With CCSD(T)//PBE0-D3(BJ), we obtain for the gas-phase reaction SiCl4(SMe2) → SiCl4 + Me2S (remark: not checked against measurements; a ligand is only loosely held) a BDE_298 of 9.8 kJ mol⁻¹.
Calculations on the gas-phase reaction SiH3(NHMe) → SiH3 + NHMe with CCSD(T)//PBE0-D3(BJ) (remark: not checked against measurements) yield a BDE_298 of 398.0 kJ mol⁻¹.
With ωB97M-V//PBE0-D3(BJ), we obtain for the gas-phase reaction In(acnac)3 → In(acnac)2 + acnac (acnac: 4-methylamino-3-penten-2-onato) (remark: not checked against measurements) a BDE_298 of 367.2 kJ mol⁻¹, a ΔG_rxn at 298 K and 1 bar of 296 kJ mol⁻¹, a ΔG_rxn at 500 K and 1 bar of 247 kJ mol⁻¹ and a ΔG_rxn at 700 K and 1 bar of 200 kJ mol⁻¹.
With ωB97M-V//PBE0-D3(BJ), we obtain for the gas-phase reaction Cr(CO)5(CNMe) → Cr(CO)4(CNMe) + CO (CNMe: methyl isocyanide) (remark: this method missed its lab check) a BDE_298 of 159.9 kJ mol⁻¹, a ΔG_rxn at 298 K and 1 bar of 105 kJ mol⁻¹, a ΔG_rxn at 500 K and 1 bar of 67 kJ mol⁻¹ and a ΔG_rxn at 700 K and 1 bar of 30 kJ mol⁻¹.
Calculations on the gas-phase reaction Zn(C5Me5)2 → Zn(C5Me5) + C5Me5 with ωB97M(2)//PBE0-D3(BJ) (remark: not checked against measurements) yield a BDE_298 of 240.5 kJ mol⁻¹.
Calculations on the gas-phase reaction Sb(OSiMe3)3 → Sb(OSiMe3)2 + OSiMe3 with r²SCAN-D4//PBE0-D3(BJ) (remark: not checked against measurements) yield a BDE_298 of 383.3 kJ mol⁻¹.
With ωB97M(2)//PBE0-D3(BJ), we obtain for the gas-phase reaction Ga(nacnac)3 → Ga(nacnac)2 + nacnac (nacnac: N,N'-dimethyl-2,4-pentanediiminato) (remark: not checked against measurements; the program warned about an electronic state) a BDE_298 of 336.4 kJ mol⁻¹.
Calculations on the gas-phase reaction AlCl(NH2)2 → Al(NH2)2 + Cl with PBE0-D3(BJ) (remark: not checked against measurements) yield a BDE_298 of 497.8 kJ mol⁻¹ and an entropy change of the reaction at 298 K and 1 bar of 136 J/(mol K).
Calculations on the gas-phase reaction ZnMe(OMe) → ZnMe + OMe with PBE0-D3(BJ) (remark: not checked against measurements) yield a BDE_298 of 338.6 kJ mol⁻¹ and an entropy change of the reaction at 298 K and 1 bar of 141 J/(mol K).
With ωB97M-V//PBE0-D3(BJ), we obtain for the gas-phase reaction ZrCpCl3 → ZrCl3 + Cp (remark: not checked against measurements) a BDE_298 of 413.9 kJ mol⁻¹, a ΔG_rxn at 298 K and 1 bar of 350 kJ mol⁻¹, a ΔG_rxn at 500 K and 1 bar of 307 kJ mol⁻¹ and a ΔG_rxn at 700 K and 1 bar of 265 kJ mol⁻¹.
With ωB97M(2)//PBE0-D3(BJ), we obtain for the gas-phase reaction TiCp2Cl2 → TiCpCl2 + Cp (remark: not checked against measurements) a BDE_298 of 266.5 kJ mol⁻¹.
With CCSD(T)//PBE0-D3(BJ), we obtain for the gas-phase reaction V(NCO)4 → V(NCO)3 + NCO (remark: not checked against measurements; the program warned about an electronic state) a BDE_298 of 347.8 kJ mol⁻¹.
Calculations on the gas-phase reaction Rh(C5Me5)(chd) → Rh(C5Me5) + chd (chd: 1,3-cyclohexadiene) with CCSD(T)//PBE0-D3(BJ) (remark: not checked against measurements) yield a BDE_298 of 375.0 kJ mol⁻¹.
Calculations on the gas-phase reaction ReO3Br → ReO3 + Br with r²SCAN-D4//PBE0-D3(BJ) yield a BDE_298 of 363.1 kJ mol⁻¹.
With CCSD(T)//PBE0-D3(BJ), we obtain for the gas-phase reaction InCl2(OSiH3) → InCl2 + OSiH3 (remark: not checked against measurements) a BDE_298 of 365.3 kJ mol⁻¹.
With r²SCAN-D4//PBE0-D3(BJ), we obtain for the gas-phase reaction Ba(OtBu)2 → Ba(OtBu) + OtBu (remark: not checked against measurements) a BDE_298 of 377.3 kJ mol⁻¹.